Simulation summary

r2SCAN molecular dynamics predicts that the Te primary knock-on atom (PKA) in antimony telluride (tetradymite structure, bonded to 3 Sb, 140-atom cell at 0 K, at r2SCAN+rVV10's lattice) (remark: not checked against measurements; the damage lies in a narrow window, as a stronger kick left none) has an Ed,min for any persistent damage (lowest of 12 recoil directions) of 7.93 eV.

r2SCAN ΔSCF on r2SCAN+rVV10 geometries predicts that a Cl atom (bonded to Si, and to Mg of the surface; Cl-Si 2.29 Å, Cl-surface Mg 2.49 Å; one of 2 alike) of intact adsorbed SiHCl3 on bare MgO(100) (coverage 0.71 per nm²) (remark: its lab check passed, but had no case like this; a bond of the surface opens) has an EB(Cl 2p3/2) (adsorbate-free surface E_vac = 0, calibrated to one experimental line) of 203.19 eV.

LAK on r2SCAN geometries predicts that a Zn atom (bonded to 5 O; 2.60 Å from the defect) at interstitial H (charge -1; as a hydroxyl; nearest metals Ga at 2.4 Å, Ga at 2.5 Å, Ga at 2.5 Å, Ga at 2.6 Å and Zn at 2.6 Å) in amorphous Ga-Zn oxide (Ga:Zn = 5:1) (remark: such values missed their lab check; a learned potential made the glass; metals trap two of the electrons; includes a lasting rearrangement of the glass) has a C_Q(⁶⁷Zn) of 19.0 MHz.

DFT (r2SCAN) gives a pair made of Hf replacing Al and Ca replacing Al in α-alumina (in its lowest form at each charge) (remark: the supercell may bias an open shell's anisotropy; not checked against measurements) a lowest principal elastic dipole moment at charge +1 and EF = Ev (positive sign: defect expands the lattice) of 34.7 eV, a second-largest principal value of the elastic dipole tensor Pij at q = +1 with the Fermi level at the valence band edge (positive sign for expansion) of 35.2 eV and a P1 in the +1 charge state for EF = Ev (elastic dipole principal values ordered P1 ≥ P2 ≥ P3, positive for dilatation of the crystal) of 38.8 eV.

DFT (PBEsol) predicts that the band of the symmetric Si-H stretch of SiH2 bonded to Cl and Ge (one mode per cell) at the reacting site after the step SiH3Cl(g) → SiH2Cl* + H* (at neighbouring atoms of two dimers in one row (bare Si and bare Ge)) on clean Si(001)-(2×1) surface (2.4 nm² cell) (remark: not checked against measurements; the product may have lower forms) has an integrated IR absorption intensity per cell, polarised along the surface normal of 13 km/mol.

r2SCAN on r2SCAN+rVV10 geometries gives a surface Cu atom (bonded to O, and to C of the adsorbate; 0.5 Å below the adsorbate-free surface's top heavy atom) beside intact adsorbed Mo(CO)6 on clean Cu2O(111) (coverage 0.81 per nm²) (remark: another termination may be more stable; the surface is metastable, as it has a lower form; partly dissociated, with a bond stretched by over 18%; includes a rearrangement of the slab; a bond of the surface opens; less sure, as electrons probably drifted into a level that the hole pulls down) a final-state Bader charge of Cu, including the core-hole charge of 0.93 e.

ωB97M-V/C-PCM//B3LYP-D4 gives the cleavage of the Ge–O bond by aqueous HF2⁻ in the Ge(OH)3-OGe(OH)3 cluster model of GeO2 (1 further explicit water, etchant at 1 mol/L, associative path) (remark: this method missed its lab check; with so few waters the separated reactants lie too high, so the etchant seems too reactive) a free energy of the pre-reaction complex with respect to the isolated reactants at 25 °C of -6.5 kJ mol⁻¹, a Gibbs free energy change at 25 °C from the separated reactants to transition state 1 (Ge-F bond-forming step) of 4.7 kJ mol⁻¹, a relative Gibbs energy of intermediate 1 (adduct, 25 °C, separated reactants = 0) of -10.4 kJ mol⁻¹, a second-intermediate free energy referenced to the free reactants (adduct, 25 °C) of 3.4 kJ mol⁻¹, a G(TS3, Ge-O breaking) − ΣG(isolated reactants) at 25 °C of 10.8 kJ mol⁻¹ and a product-complex free energy at 25 °C, referenced to the free reactants of -28.8 kJ mol⁻¹.

HSE06 on r2SCAN geometries gives F-43m SiGe with [Se_Ge] = 1.5×10²¹ cm⁻³ (6.25% of Ge sites) (ordered alloy, periodic array of neutral dopants, at the undoped r2SCAN lattice, no spin-orbit coupling) (remark: not checked against measurements) a calculated bandgap of the undoped material of 1.091 eV.